DFT results

Ba3Nb2O7(O2) (Cm), (11-1) surface plane; r2SCAN; γ_surf 0.62 J/m2
MgZnSnO4 (210) surface (P4_122); r2SCAN; γ_surf 1.66 J/m2